First-principles data

Compound; Space group; System; Functional; Remark; Result
amorphous In-Ga-Zn-O (In:Ga:Zn = 1:3:6); -; "In atom (neighbours O at 2.17, 2.17, 2.19, 2.21, 2.21 and 2.24 Å; nearest metal Zn at 2.97 Å), defect-free quenched configuration #1"; LAK ΔSCF on r2SCAN geometries; "not checked against measurements; a learned potential made the glass"; E_B(In 3d) − ⟨E_B(In 3d, defect-free film)⟩ -0.14 eV
wurtzite Zn0.67Mg0.33O doped with 8.33% Ca on the cation sites; -; stress-free, Zn28Mg16Ca4O48 SQS supercell, one configuration; r2SCAN+rVV10; not checked against measurements; "static dielectric constant in the c-plane, strain-clamped 7.24; static relative permittivity ε_r along c at constant strain 8.50"
amorphous oxide of Ga and Zn in the atomic ratio 1:2; -; "Ga atom (bonded to 5 O; 3.85 Å from the defect) at an O vacancy holding two H (charge +2; as one H on metal and a hydroxyl; the missing O was bonded to 1 Ga and 3 Zn; nearest metals Ga at 1.9 Å, Zn at 1.9 Å, Zn at 2.1 Å, Zn at 2.8 Å and Zn at 3.3 Å)"; r2SCAN; "not checked against measurements; a learned potential made the glass; without the cell's charged background, about 0.2 eV higher per unit of positive charge; with the core hole its sign may differ"; "initial-state Ga 1s core-level shift (CLS) from the mean Ga binding energy in the defect-free film -0.08 eV; initial-state contribution to the Ga 1s binding energy shift, referenced to the same atom with no defect present -0.18 eV"
Σ3 [1-10] asymmetric tilt grain boundary with (55-7)/(-1-13) boundary planes in fcc Ir; -; -; r2SCAN; -; radius of the largest interstitial hole, to the nearest nucleus 2.13 Å
the reaction SiF3I* → SiF2I* + F* on Si-terminated Mo3Si(110); -; -; optB88-vdW//rev-vdW-DF2; not checked against measurements; reaction energy relative to isolated adsorbed species, without coadsorbate interactions -0.94 eV
a-InGaZnO4 obtained at a quenching rate of 3 K ps⁻¹; -; "O atom (neighbours Ga at 1.94 Å (which has 5 O), Ga at 1.99 Å (5 O), In at 2.24 Å (5 O), In at 2.30 Å (6 O); 1.74 Å from the defect) at an O vacancy (charge +2; the missing O was bonded to 3 Ga; nearest metals Ga at 1.7 Å, Ga at 2.1 Å, Ga at 2.7 Å, Ga at 2.7 Å and In at 3.3 Å)"; LAK with a full core hole on r2SCAN geometries; "such values missed their lab check; a learned potential made the glass; includes a lasting rearrangement of the glass"; "O K-edge XANES onset shift (same atom, with defect minus without) 0.16 eV; ΔE_centroid (O K-edge XAS, relative to the same atom without the defect) 0.11 eV"
hexagonal aluminum nitride (AlN); P6_3mc; I2-type BSF on (0001), electron concentration 10×10²⁰ cm⁻³; LDA on r2SCAN geometries; not checked against measurements; fault energy per unit area -79.7 mJ/m²
F on S's site in free-standing monolayer 1T-ZrS2; -; -; HSE06; such sites, shapes and spins missed their lab check; "N_↑ − N_↓ (q = +1) 0.0 Bohr magnetons; separation between the F atom and its closest neighbour, Zr, for q = +1 2.33 Å; Bader (QTAIM) charge of the F atom, q = +1 -0.84 e"
silicon-I; -; hydrogen-oxygen pair (H_i–O_i), charge 0, spin 1/2, about Cs symmetry, nucleus: Si with 1 H at 1.72 Å and 3 Si at 2.32 Å, with the most spin; PBEsol on HSE06 geometries; "this charge is never the stable one; probably depends on the cell's size"; Voronoi atomic spin population ρ 0.141 electrons
second transition state for Si–O bond cleavage in the SiO2 cluster model Si(OH)F2-OSiH3 by H3PO4 and H3O⁺ in aqueous solution; -; "3 further explicit waters, etchant at 1 mol/L, its parts already together, associative path; at this point: H transfer"; B3LYP-D4/C-PCM; -; "r(Si–O_leaving) 1.832 Å; magnitude of the imaginary wavenumber 467 cm^-1"
wurtzite GaN; P63mc; interstitial Ti, charge +1, spin 3/2, about C3v symmetry, nucleus: Ga with 4 N at 1.84 to 2.05 Å and 1 Ti at 2.34 Å, 2.34 Å from the atom with the most spin, mean of 3 alike; r2SCAN on HSE06 geometries; the ground state is unsure; "⁶⁹Ga quadrupole coupling constant -56.8 MHz; Voronoi atomic spin population ρ 0.058 electrons"
H diffusion into the Si-terminated (112) surface of tetragonal WSi2; -; the most weakly bound atom of an adsorbed layer of 9.7 H atoms/nm² (8 per cell), with the others left on the surface, from its most stable site up to 2.15 Å deep to that 2.15 to 4.3 Å deep, no tunneling; BEEF-vdW + harmonic transition-state theory on rescaled rev-vdW-DF2 geometries and vibrations; not checked against measurements; "log₁₀(k/s⁻¹) at 200 °C 9.9; log₁₀(k/s⁻¹) at 300 °C 10.5; log₁₀(k/s⁻¹) at 400 °C 10.9"
reaction CF3CH=CHCF3(g) + e⁻ → CF3CHCCF3(g) + H⁻(g); -; parent molecule: (E)-1,1,1,4,4,4-hexafluoro-2-butene; PBE0-D3(BJ)//ωB97X-D3(BJ); not checked against measurements; thermochemical threshold at 0 K 4.16 eV
isolated neutral Ca–Ti diatomic system; -; lowest-lying electronic state obtained; scalar-relativistic r2SCAN; -; "excitation energy from the lowest to the next electron configuration found at 1.1 Å 0.90 eV; excitation energy from the lowest to the next electron configuration found at 1.2 Å 0.61 eV; excitation energy from the lowest to the next electron configuration found at 1.3 Å 0.47 eV; excitation energy from the lowest to the next electron configuration found at 1.4 Å 0.40 eV; excitation energy from the lowest to the next electron configuration found at 1.5 Å 0.33 eV; excitation energy from the lowest to the next electron configuration found at 1.6 Å 0.09 eV"
adsorbate-free Ge(100)-p(2×2) with tilted Ge–Ge dimers; -; etch step COF2(g) → COF (on 1 Ge) + F (on 1 Ge) (COF2 breaking its C-F bond), simulation cell of 1.28 nm²; r2SCAN+rVV10; not checked against measurements; "reactant adsorption energy (negative if bound) -0.57 eV; relative energy of the product (separated reactants = 0) -1.95 eV"
Al/Co-terminated CoAl(110) with adsorbed CH2; -; -; rev-vdW-DF2; -; "net charge of the adsorbed species by Bader analysis -0.78 e; work function change upon adsorption at one adsorbate per 0.91 nm² -0.35 eV; highest harmonic wavenumber of the adsorbate 2970 cm^-1"
amorphous In-Ga-Zn-O (In:Ga:Zn = 2:2:1); -; "Ga atom (bonded to 4 O; 3.71 Å from the defect) at interstitial H (charge -1; as H on metal; nearest metals In at 1.8 Å, Ga at 2.7 Å, In at 2.9 Å, Ga at 3.3 Å and Ga at 3.7 Å)"; r2SCAN; "such values missed their lab check; a learned potential made the glass; usually not the lowest form at this charge; includes a lasting rearrangement of the glass"; "gallium-71 quadrupolar coupling C_Q -17.6 MHz; electric-field-gradient (EFG) asymmetry η 0.52"
amorphous In-Ga-Zn-O (In:Ga:Zn = 1:1:4); -; metal with a share of the trapped electrons at an O vacancy (charge 0); HSE06 ΔSCF on r2SCAN geometries; "not checked against measurements; a learned potential made the glass"; "Zn 2p ⟨ΔE_b⟩ over 13 Zn sites (zero at the mean Zn binding energy of the film without defects) 0.13 eV; minimum Zn 2p core-level binding-energy shift over 13 Zn sites (relative to the Zn mean in the defect-free film) -0.20 eV; XPS binding-energy shift of Zn 2p from the zinc average in the defect-free film (highest value among 13 sites where the probed atom is Zn) 0.80 eV; dispersion (1 s.d.) of zinc 2p core-level shifts among the 13 such sites occupied by zinc 0.31 eV"
cubic PtAl; P2_13; unsupported 0.84-nm-thick nanosheet with (111) faces, made, [1-21] transport at 300 K, 12 atomic planes, top and bottom surfaces differ, upper one terminated by Pt and cut 0.87 Å above the nearest underlying Al plane; PBEsol on rescaled r2SCAN geometries; not checked against measurements; "ballistic electrical conductance per unit width with a rigid -0.2 eV shift of the Fermi level 3.80 G₀/nm; ballistic electrical conductance per unit width with a rigid -0.1 eV shift of the Fermi level 3.55 G₀/nm; ballistic electrical conductance per unit width with a rigid +0.1 eV shift of the Fermi level 2.15 G₀/nm; ballistic electrical conductance per unit width with a rigid +0.2 eV shift of the Fermi level 2.45 G₀/nm"
reaction of SiH2Cl2 with CH3OH to form SiHCl2OCH3 and H2 in the gas phase; -; -; ωB97M-V//ωB97X-D3(BJ); -; "Eckart tunneling coefficient of the highest-lying transition state at 100 °C 3.8; Eckart tunneling coefficient of the highest-lying transition state at 200 °C 2.1; Eckart tunneling coefficient of the highest-lying transition state at 300 °C 1.6; Eckart tunneling coefficient of the highest-lying transition state at 400 °C 1.4"
alpha-quartz SiO2; P3221; P on O's site, charge +1, spin 1, about C1 symmetry, nucleus: O with 2 Si at 1.59 to 1.62 Å, 3.09 Å from the atom with the most spin; r2SCAN on HSE06 geometries; "the ground state is unsure; in a test radical the isotropic part was over 25% off the all-electron value"; "isotropic hyperfine parameter a for ¹⁷O -3.90 MHz; ¹⁷O anisotropic hfi parameter (A∥ − a)/2 -3.19 MHz"
hexagonal ruthenium (Ru); P6_3/mmc; exchange of a solute Ag atom with a neighboring Ru vacancy, migration path of 2.7 Å, initial-to-final site vector (1, 1, 0) in crystal coordinates; RPBE; not checked against measurements; energy barrier E_b 1.26 eV
SiCl4 adsorbed on bare monoclinic ZrO2(001); -; coverage 0.93 per nm², intact; HSE06-D3//r2SCAN+rVV10; "not checked against measurements; the surface is metastable, as it has a lower form; at best metastable, as a reacted form is lower in r2SCAN+rVV10"; adsorbate binding energy E_b (more negative = stronger binding) -2.05 eV
a 4-atom Ti cluster on bare tetragonal W2N(001), of the β-Mo2N type; -; lowest form found, unreacted with the surface; r2SCAN+rVV10; "this method missed its lab check; rests on an intact structure that is metastable against reacting with the surface; the slab's magnetism may be an artefact; the surface is metastable, as it has a lower form"; "E_b = [n E_adatom/slab − E_cluster/slab − (n − 1) E_slab]/n 0.43 eV; formation energy per atom relative to the bulk metal -0.30 eV; binding energy per atom relative to free atoms (positive = bound) 5.17 eV; E_2 + E_2 − E_N (adsorbed clusters, N the total number of atoms) 1.37 eV"
gaseous BOF2⁻; -; singlet, anion of: difluorooxoboron; ωB97X-D3(BJ); -; "ω_harm (mode 1 of 6, numbered by increasing wavenumber) 476 cm^-1; ω_harm (mode 2 of 6, numbered by increasing wavenumber) 492 cm^-1; ω_harm (mode 3 of 6, numbered by increasing wavenumber) 701 cm^-1; ω_harm (mode 4 of 6, numbered by increasing wavenumber) 808 cm^-1; ω_harm (mode 5 of 6, numbered by increasing wavenumber) 1047 cm^-1; ω_harm (mode 6 of 6, numbered by increasing wavenumber) 1643 cm^-1"
zinc-blende Ge0.5Si0.5; -; interstitial gold; r2SCAN with HSE06 band edges; "a lower state may be missing; spin-orbit coupling matters here, and is left out; less sure for a partly filled d or f shell"; "(0/+1) level relative to the valence band maximum 0.72 eV; (0/+1) level's depth below the conduction band minimum 0.38 eV"
gaseous La(OMe)3⁻; -; doublet, anion of: trimethoxolanthanum; ωB97X-D3(BJ); -; "central atom–ligand distance d(La–O) 2.226 Å; bond angle ∠(O–La–O) 109 °"
CH3OH adsorbed on Si-terminated hexagonal MoSi2(10-11); -; -; detailed balance with unit sticking on optB88-vdW//rev-vdW-DF2; the same calculation in rev-vdW-DF2 missed its lab check on binding energies; "log10 of the desorption rate constant in s⁻¹ at 200 °C 10.4; log10 of the desorption rate constant in s⁻¹ at 300 °C 11.4; log10 of the desorption rate constant in s⁻¹ at 400 °C 12.0"
bare, distorted (100) surface of cubic TaN; -; "surface Ta atom (bonded to 5 N, and to F of the adsorbate; 0.5 Å below the adsorbate-free surface's top heavy atom; one of 2 alike) beside reacted CF4 (split into CF2 (on Ta) and 2 × F (on Ta)), adsorbed at a surface density of 0.65 × 10¹⁴ per cm²"; PBEsol ΔSCF on r2SCAN+rVV10 geometries; "its lab check passed, but had no case like this; the thin slab distorts; the surface is metastable, as it has a lower form; the slab is probably too thin, so it may be 0.4 eV off; other products may be lower"; ΔE_B(Ta 4f7/2) relative to the substrate line 0.23 eV
W at the coincidence interface of Ru(0001) with N-terminated wurtzite AlN(000-1); -; one solute atom per 0.76 nm², matched at 4:3 surface cells, rotated by 30°, AlN strained by 0.5% and 0.5%; r2SCAN; "not checked against measurements; an idealized interface, with no sites tried inside the AlN"; E_seg,min (from a bulk Ru substitutional site, negative if bound) -0.46 eV
AlN (wurtzite), Mg content 8.33% and Si content 8.33% of cation sites; -; (0001) film, +3% biaxial strain, one Al40Mg4Si4N48 SQS, single-domain; r2SCAN; not checked against measurements; "33 component of the piezoelectric stress tensor e 2.08 C/m2; 31 component of the piezoelectric stress tensor e -0.40 C/m2; 15 component of the piezoelectric stress tensor e -0.09 C/m2; effective thin-film piezoelectric coefficient e31,f -1.16 C/m2"
wurtzite GaN doped with 25% Y on the cation sites; -; stress-free, Ga36Y12N48 SQS supercell, one configuration; r2SCAN+rVV10; not checked against measurements; "static dielectric constant in the c-plane, strain-clamped 11.14; static relative permittivity ε_r along c at constant strain 13.75"